Si–O bond cleavage by aqueous NH$_2$O⁻ in the low-k organosilicate cluster model Si(OSiH$_3$)$_2$(CH$_3$)-OSiH$_3$, associative attack at 1 molar etchant, with 3 more water molecules included explicitly by LC-ωPBE-D3(BJ)/SMD//B3LYP-D4 (remark: this method missed its lab check) → Gibbs energy change ΔG for forming the prereaction complex from the separated reactants at 25 °C 38.2 kJ/mol, Gibbs free energy of the first transition state (Si-O bond formation) relative to the separated reactants at 25 °C 44.7 kJ/mol, free energy ΔG of the reaction intermediate referenced to infinitely separated reactants (adduct, 25 °C) 11.1 kJ/mol, G(TS2) − G(separated reactants) for the Si–O bond-breaking step at 25 °C 51.8 kJ/mol, relative Gibbs energy of the post-reaction complex (25 °C, separated reactants as zero) 15.9 kJ/mol
β-Si$_3$N$_4$(0001) with surface densities of 6.0 nm⁻² for NH$_2$ and 6.0 nm⁻² for NH, band of the N-H stretch of hydrogen-bonded NH bonded to two Si (mixed with the antisymmetric C-H stretch of CH2 bonded to C and Si; the lower in wavenumber of 2 such; 2 modes per cell) at the reacting site after the step N-H* + Si(nPr)Cl3 → N-Si(nPr)Cl2* + HCl, 1.5 nm² supercell by r2SCAN+rVV10 (remark: the product may have lower forms) → average length of the bonds undergoing the stretching vibration 1.040 Å, bond-parallel Cartesian force constant k$_∥$ between the two bonded atoms 30.7 eV/Å², relative contribution of the named vibration to the band 48 %, H···N hydrogen-bond length 1.82 Å
amorphous In-Ga-Zn oxide (In:Ga:Zn = 10:1:1), O atom (bonded to 3 In; 2.63 Å from the defect) at interstitial H (charge -1; as H on metal; nearest metals In at 1.8 Å, In at 2.1 Å, In at 2.8 Å, In at 2.8 Å and In at 2.8 Å) by DFT-r2SCAN (remark: not checked against measurements; a learned potential made the glass; usually not the lowest form at this charge; without the cell's charged background, about 0.2 eV higher per unit of positive charge; with the core hole its sign may differ) → initial-state O 1s core-level binding energy shift relative to the O average in the defect-free film -0.79 eV, initial-state O 1s core-level shift (CLS) from the same atom's binding energy in the pristine structure -0.07 eV
MgO [Fm$\bar{3}$m], fully relaxed (001)[110] shear deformation by DFT-r2SCAN → strain normal to the shear plane at 21% shear strain 4.4 %, strain normal to the shear plane at 24.5% shear strain 6.6 %, strain normal to the shear plane at 26.2% shear strain 8.0 %, strain normal to the shear plane at 28% shear strain 9.6 %
SiOCH, modeled as methylated amorphous SiO$_2$ with 2.8 Si-CH$_3$ and 1.4 OH per nm², RuO4 adsorbed on a full inhibitor layer of octylphosphonic acid (bound by OctPO3H2 + OH* → PC8H18O3* + H2O; 0.7 per nm²), at a gas pressure of 10 Pa, in a 1.45 nm² simulation cell by transition-state theory on optB88-vdW//r2SCAN+rVV10 (remark: not checked against measurements; one patch of a glass that a learned potential made; the slab may have a lower form; with estimated vibrations) → log₁₀ of the equilibrium fractional surface coverage of the undissociated molecule at 250 °C, reactions excluded -7.6
C(0001) (graphite), one impact of a neutral 14 eV Ar atom, incident axis tilted 60° from the surface normal, two top-layer C atoms 1.79 and 1.37 Å off axis, slab T = 0 K, depth from the top host atom (+ below, − above) by r2SCAN molecular dynamics (remark: one trajectory, not a mean) → kinetic energy of the substrate at t = 51.3 fs 1.59 eV, kinetic energy of the substrate at t = 70.5 fs 1.97 eV, kinetic energy of the substrate at t = 89.7 fs 1.87 eV, kinetic energy of the substrate at t = 118.4 fs 1.66 eV, kinetic energy of the substrate at t = 137.6 fs 1.96 eV, kinetic energy of the substrate at t = 179 fs 2.56 eV
gas-phase EI fragmentation pathway GeBrI$_2$ + e⁻ → GeI$_2$ + Br⁺ + 2e⁻ by PBE0-D3(BJ)//ωB97X-D3(BJ) (remark: not checked against measurements) → reaction threshold energy from thermochemistry at 0 K 13.53 eV
oxygen vacancy with 2 incorporated fluorine atoms near the interface of amorphous HfO$_2$ on amorphous In$_3$GaZn$_2$O$_8$, at a depth of 0.5 Å in amorphous In$_3$GaZn$_2$O$_8$ from interface 1 by DFT-r2SCAN (remark: one site in one model; shallow levels aren't counted) → thermodynamically stable charge state for all Fermi levels in the gap of amorphous In$_3$GaZn$_2$O$_8$ 0.00 e
gaseous BH3(OMe2), name: (dimethyl ether)trihydridoboron by r2SCAN-D4//ωB97X-D3(BJ) (remark: not checked against measurements; the ion is at best metastable; a dipole-bound anion wouldn't show in this basis) → adiabatic EA (anion relaxes to weakly associated fragments) -0.29 eV
SiBr$_2$Cl on the Si/Ti-terminated C54 TiSi$_2$(131) surface (a < b < c setting) by RPBE//rev-vdW-DF2 (remark: the same calculation in rev-vdW-DF2 missed its lab check) → formation energy (gas-phase reference states: HCl, SiH$_4$, HBr, H$_2$) -3.30 eV
Mo [Im$\bar{3}$m], O interstitial at the 1/2⟨111⟩ screw dislocation, slip vector 1/2⟨111⟩, line sense along ⟨111⟩, one defect per 8.1 Å of dislocation length by DFT-PBEsol (remark: the same calculation in r2SCAN missed its lab check in other metals) → dislocation binding energy E$_b$ (E$_b$ > 0 means attraction) 1.75 eV
SiH$_3$F* → SiH$_3$* + F* step on the Si-terminated RhSi(011) slab (MnP prototype, axes b < a < c) by RPBE//rev-vdW-DF2 (remark: only an estimate, as no saddle converged) → activation energy (E$_a$) relative to the adsorbed reactant state 0.30 eV, transition-state level on the energy profile, with the gas-phase reactant as zero 0.18 eV